Simulation summary

| Formula | Space group | Case | Method | Remark | Result |
|---|---|---|---|---|---|
| cubic Pt₇Sn | Fm3̄m | neutral Pt_{Sn} defect, 32-atom supercell, Pt-rich conditions | GGA-PBEsol | doubtful | formation energy E_f 0.3 eV |
| InGa4P3As2 | I-4m2 | Se substituting for As, 1 in 6 | WC | doubtful: it includes the strain energy of another functional's geometry | substitution energy 0.3 eV |
| tetragonal Ba₄Sc₃O₁₀ | I4/mmm | - | HSE12 | - | mean density of states in a window of roughly ±0.4 eV centred on E_F 0.567 states/eV per atom |
| rhombohedral HfNb₃WC₅ | R3m | Ti_{W} defect, 1/4 substitution | PET-OMAD-S (machine-learned potential) | - | substitution energy -2.7 eV |
| Nb4Ir3Rh | Pmmm | neutral Ir vacancy (next to 4 Ir and 8 Nb), 32-atom cell | r²SCAN | - | mean density of states in a window of roughly ±0.4 eV centred on E_F 0.806 states/eV per atom |
| orthorhombic AlVO₄ | Pnc2 | - | PBEsol+DMFT | - | maximum long-time d-shell magnetic moment in the paramagnetic phase 0.040 μ_B; largest instantaneous d-shell moment m_inst 1.449 μ_B |
| monoclinic TaSn₃S₆Se₂ | Pm | - | rev-vdW-DF2 | - | reflectivity at 589 nm 30.04 %; real refractive index (589 nm) 3.029; k at 589 nm 1.043; real refractive index (193 nm) 1.905; k at 193 nm 2.502 |
| trigonal MgLaNi₂Ga₂ | P3̄m1 | - | GGA-PBEsol | - | wavenumber of the lowest-lying optical phonon at the Brillouin zone centre (negative if imaginary) 82.85 cm-1 |
| SrMn2F6 | P-31m | (10-11) surface, 3.5 Å film | HISS | doubtful: the result may have an error that comes from the set-up or the analysis | maximum site-projected spin moment 4.374 μ_B |
| Hf3TiS2Se6 | P3m1 | Sb substituting for Se (site 4 of 6), 1 in 18 | HSE06+D3(BJ) | - | substitution energy 2.9 eV |
| tetragonal Hf₅Te₄ | I4/m | - | optB88-vdW | - | mean density of states in a window of roughly ±0.4 eV centred on E_F 0.589 states/eV per atom |
| tetragonal PtS | P4₂/m | Ta_{Pt} defect (site 1 of 3), 1/16 substitution | r²SCAN | - | a-axis lattice constant 6.466 Å; cell length c 6.632 Å; average bond length at the dopant site (4 nearest neighbors) 2.497 Å; volumetric strain based on volume per atom 0.721 % |
| WMoSeTe₃ | - | 2D slab | HISS | doubtful | electron affinity 3.9 eV |
| (010) monoclinic ZrWMoN₂ surface | Cc | 7.8 Å thin film | HSE | doubtful: it includes the strain energy of another functional's geometry | surface energy σ 2.6 J/m^2 |
| tetragonal CsZn₄P₂As | P4/mmm | Ga_{Zn} defect, 1/16 substitution | r²SCAN | - | a-axis lattice constant 4.150 Å; cell length c 10.38 Å; average bond length at the dopant site (8 nearest neighbors) 2.757 Å; volumetric strain based on volume per atom 0.997 % |
| La3Al3Si | Imm2 | - | PET-MAD-S 1.6 (machine-learned potential) | - | wavenumber of the lowest-lying optical phonon at the Brillouin zone centre (negative if imaginary) 59.36 cm-1 |
| rhombohedral W₂MoSi₅C₈ | R3m | - | GGA-PBEsol | - | heat of formation 0.2 eV/atom |
| Zn3SSe2 | Cm | Sb substituting for Se (site 1 of 4), 1 in 12 | r²SCAN | - | a-axis lattice constant 14.74 Å; length of lattice vector b 3.937 Å; cell length c 9.445 Å; average bond length at the dopant site (4 nearest neighbors) 2.553 Å; volumetric strain based on volume per atom 1.277 % |
| tetragonal Fe₃Co₄Ga | P4/mmm | - | PBEsol+DMFT | - | maximum long-time d-shell magnetic moment in the paramagnetic phase 2.512 μ_B; largest instantaneous d-shell moment m_inst 2.746 μ_B |
| cubic NaBaIrH₆ | F4̄3m | Ni_{Ir} defect, 1/4 substitution | GGA-PBEsol | doubtful: the moment doesn't fit the electron count, so bands are partly filled on this k-mesh | calculated widest DOS gap near the Fermi level E_F 2.305 eV; calculated energy of the lowest unoccupied state relative to the highest occupied state 0.000 eV |
| orthorhombic SrMg₂Au | Cmcm | - | HSE | - | calculated bandgap 0.0 eV |
| YAgAl | P-62m | (10-10) surface, 6.2 Å film | r2SCAN+SOC | doubtful | mean density of states in a window of roughly ±0.2 eV centred on E_F 0.777 states/eV per atom |
| alpha-FeSi₂ | - | Ta_{Fe} defect, 1/8 substitution | HSE | - | mean density of states in a window of roughly ±0.4 eV centred on E_F 0.178 states/eV per atom |
| (110) tetragonal Y₄AuAl₃ surface | P4/mmm | 7.6 Å thin film | GGA-PBEsol | - | calculated bandgap 0.0 eV |
| (100) tetragonal SrRhGa surface | P4/nmm | 17.4 Å thin film | r²SCAN | - | surface energy σ 1.0 J/m^2 |
| α-Mg₂C₃ | - | Mn_{Mg} defect, 1/16 substitution | GGA-PBEsol | - | total magnetization of the cell 5 μ_B; maximum site-projected spin moment 3.703 μ_B |
| tetragonal Pt₂Pd | I4/mmm | neutral V_{Pd} defect, 27 atoms per supercell | HSE | - | mean density of states in a window of roughly ±0.4 eV centred on E_F 1.040 states/eV per atom |
| Ca4S3 | R-3m | (10-11) surface, 6.8 Å film | GGA-PBEsol | doubtful | mean density of states in a window of roughly ±0.2 eV centred on E_F 0.453 states/eV per atom |
| (111) cubic Mg₂Rh₆C surface | Fm3̄m | 18.1 Å thin film | r²SCAN | - | mean density of states in a window of roughly ±0.2 eV centred on E_F 0.730 states/eV per atom |
| tetragonal LaZrPd₆ | P4/mmm | neutral V_{Pd} defect (next to 4 La and 8 Pd), pure-element reservoirs, 32-atom supercell | r²SCAN | - | formation energy E_f 1.3 eV |
| wolframite-type GaTaO4 | P2/c | - | r2SCAN+rVV10 | - | heat of formation -2.7 eV/atom |
| (101̄0) trigonal Mo₂PtC surface | P3̄m1 | 10.0 Å thin film | r2SCAN+SOC | - | mean density of states in a window of roughly ±0.2 eV centred on E_F 0.645 states/eV per atom |